{"compound": "H/Si(111)", "system": "reaction SnCl2(g) + H* → SnHCl2* (insertion in a surface bond) at a surface Si atom, computational cell spanning 1.15 nm^2", "method": "r2SCAN+rVV10", "TS bond length of the new Sn-Si bond [Å]": 2.63, "TS bond length of the new Sn-H bond [Å]": 1.89, "TS bond length of the scissile Si-H bond [Å]": 2.08, "lower limit of the transition-state imaginary vibrational frequency [cm^-1]": 308}